DFT results

r2SCAN gives Si on Hf's site paired with one Hf vacancy in Hf2Si (I4/mcm) (remark: this method missed its lab check on diffusion in compounds) a defect formation energy (effective), E_f^eff, for the on-stoichiometry crystal at 300 °C of 5.96 eV.

r2SCAN predicts that an extra Mo atom in amorphous Zn2SiO4 (charge +3, mean over cells' lowest sites) (remark: a learned potential made the glass) has an atoms-in-molecules (AIM) charge on Mo of 1.98 e and a total magnetic moment of 3 Bohr magnetons.

PBE0-D3(BJ)//ωB97X-D3(BJ) gives the unimolecular gas-phase decomposition of HfF4(C2H4) to HfF4 + C2H4 (remark: not checked against measurements) a D_0 of 0.32 eV.

one-shot HSE06 on r2SCAN+rVV10 orbitals and geometries gives an unsupported 8-cation-layer (101) slab cleaved from ferroelectric o-Hf0.5Zr0.5O2 (Pca21) (polarization along c, alternating Hf and Zr planes, 3 O replaced by NH per 37 Å² cell on each surface) (remark: not checked against measurements; includes the effect of the field from its faces' net charge; it may have no barrier to the lower form; only metastable) a surface excess energy per unit area, averaged over the top and bottom surfaces and referenced to the crystal and free NH3 and H2O at 0 K of 3.228 J/m², a ΔE vs. bulk m-phase (P21/c) and free NH3 and H2O at 0 K of 993.0 meV per cation and a surface functionalization energy per O replaced by NH (from the bare film, reactant NH3, byproduct H2O, negative if downhill) of 1.091 eV.

PBEsol ΔSCF on r2SCAN geometries predicts that B on C's site in 4H-SiC (P63mc) (4H polytype, charge -1, on the C site with 4 Si at 1.89 Å, atom: B with 4 Si at 1.91 Å, part of the defect) (remark: such values missed their lab check, which had only other elements) has a B 1s core-level shift with respect to B_Si in the -1 charge state of -3.67 eV.

HSE06 on r2SCAN geometries gives Mg dopant on the Ga sublattice at the As-core Lomer dislocation (pure edge) in cubic GaAs (F-43m) (Burgers vector 1/2⟨110⟩, line along ⟨110⟩, glide plane (001), core structure: 5/7 ring, one defect per 16.0 Å of line) (remark: the same calculation in r2SCAN missed its lab check in Si; includes the potential of a charged line, which depends on the cell; the crystal between the cell's cores is strongly sheared) a segregation energy to the dislocation with EF at VBM + 0.28 eV, sign chosen so that positive means attraction of 1.25 eV and a segregation energy to the dislocation with EF at VBM + 0.69 eV, sign chosen so that positive means attraction of 1.25 eV.

rev-vdW-DF2 gives the reaction Rh(acac)(cod)(g) + 53/2 N2O(g) → Rh(s) + 13 CO2(g) + 7 H2(g) + 53/2 N2(g) + 5/2 H2O(g) (acac: acetylacetonate, cod: 1,5-cyclooctadiene) (remark: this method missed its lab check, putting depositions too far uphill) an electronic energy change of the reaction, ΔE of -59.36 eV, a Gibbs free energy of reaction at 200 °C and 1 bar partial pressure of each gas of -76.61 eV, a Gibbs free energy of reaction at 300 °C and 1 bar partial pressure of each gas of -79.68 eV and a Gibbs free energy of reaction at 400 °C and 1 bar partial pressure of each gas of -82.80 eV.

r2SCAN predicts that an O vacancy with added H near the interface of amorphous HfO2 on amorphous InGaZn4O7 (6.7 Å into the amorphous InGaZn4O7 from interface 1) (remark: one site in one model; a lower structure may be missing; the passivant doesn't stay bonded at the defect; includes a wider rearrangement of the stack; its depth differs with its charge; not checked against measurements) has a H binding energy with EF at the valence band edge of a-InGaZn4O7 (free-atom reference, positive = bound) of 4.16 eV, a binding energy with respect to atomic H (positive = exothermic binding) at EF = EV + Eg/2 of amorphous InGaZn4O7 of 3.50 eV and an energy required to remove the H atom to a free atom, with the Fermi level at the CBM of amorphous InGaZn4O7 of 2.84 eV.

r2SCAN on HSE06 geometries gives the Fe_Ga–V_N center in alpha-GaN (charge 0, spin 2, about Cs symmetry, nucleus: Ga with 3 N at 1.94 to 1.96 Å, 3.05 Å from the atom with the most spin, mean of 2 alike) (remark: the isotropic part lacks core polarization; in a test radical the isotropic part was over 25% off the all-electron value) an isotropic hf interaction constant a of ⁶⁹Ga of -21.2 MHz and a ⁶⁹Ga anisotropic hyperfine parameter b (A∥ = a + 2b) of -1.14 MHz.

LDA gives monoclinic (P21/c) ZrO2 with Nd on 6.25% of the cation sites and compensating vacancies on 1.56% of the O sites (clamped to the polar phase's (001) plane at +2% biaxial strain, in its own lowest orientation, one quasi-random Zr30Nd2O63 cell) (remark: not checked against measurements) a min(apc, bpc, cpc) of 5.137 Å, a middle pseudocubic lattice parameter of 5.140 Å and a maximum pseudocubic lattice parameter of 5.339 Å.

r2SCAN on r2SCAN+rVV10 geometries predicts that a C atom (bonded to 3 H and N; one of 2 alike) of intact adsorbed HNMe2 on clean α-Al2O3(0001) surface (adsorption density 0.73 nm⁻²) has a ground-state Bader charge of C of 0.28 e, a QTAIM charge of C in the presence of the core hole, including the hole's charge of -0.81 e and a Bader electrons gained by the adsorbate upon core-hole creation (overestimates the charge transfer) of 0.08.

ωB97X-D3(BJ) gives gaseous GaH3(OH2) (name: aquatrihydridogallium) a net atomic charge of gallium in the Hirshfeld scheme of 0.24 e, a min. Hirshfeld charge, single terminal H on central Ga of -0.16 e, a highest Hirshfeld atomic charge of a terminal hydrogen bound to the central gallium of -0.14 e and a Hirshfeld charge on the aqua ligand of 0.22 e.

r2SCAN+rVV10 gives the 180-degree domain wall lying in (010) in ferroelectric Pca21 HfO2 (under a biaxial strain of -2% in the two directions perpendicular to the polar axis, with the tetragonal pattern kept and the polar layers in register) an average bond length of Hf in the domain interior of 2.125 Å, a mean bond distance around Hf atoms at the domain wall of 2.142 Å and a mean bond length of Hf at the moving wall's transition state of 2.163 Å.

transition-state theory on r2SCAN+rVV10 predicts that the reaction Si-O + H2O → Si-OH + H-O of one molecule with one Si-O bond in organosilicate glass (SiCOH) with one methyl group to each Si (modelled as Si22C22O33H66) (at one 1.65 Å bond picked for a low transition state and for a low product, with the attacked Si bonded to 3 O and 1 C, and the leaving O to 2 Si at an angle of 128° to the bond) (remark: not checked against measurements; the glass is a bond-switching model; may be several orders of magnitude too high; no tunnelling or back reaction) has a log₁₀ k (k in s⁻¹, from the reactant complex, 25 °C) of -11.1 and a log₁₀ of the pseudo-first-order rate constant per bond in s⁻¹, in equilibrium with gas at 1 bar and 25 °C of -11.8.

ωB97M-V/SMD//B3LYP-D4 gives the third activated complex formed as water breaks the Si–N bond of SiF3-N(SiH3)2 (a cluster mimicking silicon nitride) with the help of NH3 in an aqueous medium (3 further explicit waters, etchant at 1 mol/L, associative path; at this point: H transfer) a Si-N Wiberg bond order (bond to the leaving group) of 0.49, a central Si atomic charge (IAO) of 1.98 e and an IAO charge q(N) of the leaving atom of -1.21 e.

harmonic transition-state theory on r2SCAN+rVV10//rev-vdW-DF2 predicts that the reaction EtCpH* → (EtCp)* + H* on Si-terminated CoSi2(111) (EtCpH: 1-ethylcyclopentadiene) (remark: the same calculation in rev-vdW-DF2 missed its lab check on barriers) has a log10(k1/s⁻¹), forward step, T = 200 °C of 6.4, a log10(k1/s⁻¹), forward step, T = 300 °C of 7.9, a log10(k1/s⁻¹), forward step, T = 400 °C of 9.0, a log10 kb (s⁻¹ per site, unit coverages) at 300 °C of 4.9 and a log10 γ at 300 °C, γ = reaction probability per gas-surface collision of 0.0.

rev-vdW-DF2//r2SCAN+rVV10 predicts that F2 adsorbed on bare InP(110) (coverage 0.68 per nm², reacted: split into F (on P) and F (on In), 1 F-F bond opened) (remark: the same calculation in r2SCAN+rVV10 missed its lab check) has a reactive adsorption energy from the gas (negative if exothermic) of -5.98 eV.

ωB97X-D3(BJ) predicts that gaseous CH2=C=CH2⁺ (doublet, cation of: allene) has a carbon–hydrogen bond length of 1.092 Å and a C–C bond length of 1.313 Å.

LAK on r2SCAN+rVV10 geometries predicts that 2H-WS2 (P63/mmc) with P on 1% of the S sites (3.7×10²⁰ cm⁻³) (bulk layered crystal, periodic array of neutral dopants, at the undoped r2SCAN+rVV10 lattice, no spin-orbit coupling) (remark: the same calculation in HSE06 missed its lab check) has a m_opt,c of the pristine host under rigid-band hole doping to the same carrier concentration of 0.753 m₀ and a conductivity effective mass perpendicular to c for the undoped host with rigid bands at the same hole concentration of 0.665 m₀.

HSE06-D3(BJ)//r2SCAN+rVV10 gives the reaction Mo(CO)6 → MoC6O6(NH2)* (in which the surface's Si-N bond parts, with what it took from the surface in brackets) at a full inhibitor layer of 2,2,6,6-tetramethyl-3,5-heptanedione (enol) (bound by Hthd + NH2* → C11H19O2* + NH3; 1.7 per nm²), less one molecule per cell, on NH2/NH-terminated amorphous Si3N4 (4.3 NH2/nm², 4.3 NH/nm²) (surface cell area 1.16 nm²) (remark: not checked against measurements; its edge-sharing tetrahedra may be unusually reactive; one patch of a glass that a learned potential made; the reference layer relaxed to a lower form; the slab has a lower form) a transition-state energy relative to the separated reactants of 0.86 eV, a ΔE‡ (from the adsorbed state) of 1.61 eV, a ΔETS, inhibited minus uninhibited surface, each at its best site of -0.02 eV and a reaction energy before product desorption, relative to the separated reactants of -0.62 eV.

transition-state theory on RPBE predicts that a single Co atom adsorbed on Co(10-10) (remark: the same calculation in r2SCAN+rVV10 missed its lab check on barriers) has a k_hop,2 per path, second-easiest direction (T = 25 °C) of 0.00096 s⁻¹, a k_hop,2 per path, second-easiest direction (T = 100 °C) of 1.2 s⁻¹, a k_hop,2 per path, second-easiest direction (T = 250 °C) of 3800 s⁻¹ and a k_hop,2 per path, second-easiest direction (T = 400 °C) of 330000 s⁻¹.

one-shot HSE06 on r2SCAN+rVV10 orbitals and geometries gives an isolated slab with 6 metal-atom layers built from bulk P42/nmc HfO2 in the (101) orientation (indexed on a 3.6 × 3.6 × 5.2 Å cell, 1×2 cell, bare, doped with 2 Al for Hf and 1 O vacancy per 89 Å² cell, dopants in the outermost cation layer) (remark: not checked against measurements) an E_sol (α-Al2O3 and m-HfO2 references) of 0.071 eV per Al.

HSE06 predicts that the point defect W_Si in diamond cubic Si (Fd-3m) (ground-state configuration in each charge state) (remark: a charge isn't stable at this strain) has an ε(0/-1) − E_VBM at -2% (001) biaxial strain, lowest-energy orientation of 0.902 eV and an ε(0/-1) − E_VBM at +2% (001) biaxial strain, lowest-energy orientation of 0.884 eV.

HSE06 ΔSCF on r2SCAN+rVV10 geometries gives a C atom (in C4H12NO3Si; bonded to 3 H and Si; one of 2 alike) of the adsorbed product of the step O-SiMe2(NMe2)* + O3 → O-SiMe2(NMeCH2-OOOH)* (earlier: SiMe2(NMe2)2 binds at O-H and loses NMe2 as HNMe2) on silanol-terminated SiO2 (α-cristobalite, (101) face) with 4.9 single ≡Si–OH sites per nm² (adsorption density 0.61 nm⁻²) (remark: not checked against measurements; the product may have lower forms) a C 1s core-level shift with respect to C bound to 3 H and Si in gaseous bis(dimethylamino)dimethylsilane of 0.24 eV.

r2SCAN+rVV10 gives one CO molecule in CH2-bridged OSG (SiCOH) with CH2 at 25% of the bridging sites (modeled as Si32C16O48H32) (at one cell's bottleneck, in a ring of 8 Si, 2 C and 6 O atoms, centred 1.32 Å from the nearest atom of the undisturbed glass, closest contact O to H 2.35 Å, at the transition state) (remark: the glass is a bond-switching model; the top is approximate, as no saddle converged) a maximum guest harmonic frequency in the frozen-host approximation of 2140 cm-1, a rigid-host harmonic frequency ω of guest mode 2 (in descending order of frequency) of 290 cm-1, a rigid-host harmonic frequency ω of guest mode 3 (in descending order of frequency) of 210 cm-1, a 4th highest harmonic eigenfrequency of the guest with the glass immobilised of 140 cm-1 and a 5th highest harmonic eigenfrequency of the guest with the glass immobilised of 110 cm-1.

ωB97M-V/SMD//B3LYP-D4 with no outer waters predicts that the aqueous conversion of [Cu(P2O7)(H2O)4]²⁻ (octahedral, doublet, ligand bound by 2 phosphoryl O) to [Cu(P2O7)(H2O)3]²⁻ (square pyramidal, doublet, ligand bound by 2 phosphoryl O) (balanced by liquid water; ligand, in any protonation state: pyrophosphate) (remark: not checked against measurements) has a change in standard Gibbs free energy at 25 °C of 20.8 kJ/mol.

LAK + Landauer transport predicts that the N-doped bcc Mo Σ75 (3 -4 0)/(2 -11 10) 52.2° asymmetric GB (lowest-energy configuration from the search, coverage 5.37 nm⁻²) (remark: the same calculation in r2SCAN missed its lab check on pure metals' clean boundaries) has an added area-specific resistance vs. the undoped boundary of 0.243 fΩ m², an area-normalized resistance of 1.24 fΩ m², a mean reflection coefficient for electrons arriving from the (3 -4 0) grain of 58.9 %, a mean reflection coefficient for electrons arriving from the (2 -11 10) grain of 58.2 % and an areal Landauer conductance of 0.4713 ×10¹⁵ S/m².

r2SCAN gives N at the Σ5 (001) twist grain boundary in fcc Cu (1.56 solute atoms per nm²) (remark: this method missed its lab check) a lowest segregation energy E_seg,min with respect to the most stable solute site in bulk Cu (negative if bound) of -0.64 eV.

r2SCAN-D4//PBE0-D3(BJ) gives the gas-phase reaction ZnH(OiPr) → ZnH2 + Me2CO (remark: not checked against measurements) a single-step enthalpy barrier at 298 K of 115.7 kJ/mol.

PBEsol on rescaled r2SCAN geometries gives the point defect N_i in cubic NiAl (Pm-3m) (lowest-energy site, N referenced to gas-phase N2) (remark: not checked against measurements) an E_sol (no ZPE) of 1.29 eV and a ZPE-corrected solution energy (ZPE from r2SCAN) of 1.31 eV.

LAK on r2SCAN geometries predicts that an In atom (bonded to 5 O; 3.58 Å from the defect) at an O vacancy holding one H (charge +1; as H on metal; the missing O was bonded to 1 In and 2 Zn; nearest metals In at 1.8 Å, Zn at 2.1 Å, Zn at 2.7 Å, In at 3.6 Å and In at 3.6 Å) in amorphous ternary oxide containing indium and zinc in a mole ratio of 5 to 1 (remark: such values missed their lab check, which had only other elements; a learned potential made the glass) has a ¹¹⁵In C_Q of -64 MHz.

G0W0 from r2SCAN predicts that non-crystalline In-Zn oxide with In and Zn in a 1:3 molar ratio (remark: a learned potential made the glass; larger cells give narrower gaps) has a theoretical band gap counting localized tail states as band states of 2.39 eV.